{"formula": "Cl substituting for Sc at the Σ3 (112)[1-10] symmetric tilt grain boundary in L12 Al3Sc", "case": "with 0.61 solute atoms per square nanometre", "xc": "RPBE", "remark": "not checked against measurements", "segregation energy from the same sort of site in bulk Al3Sc (negative if bound) at the most stable site [eV]": -1.53}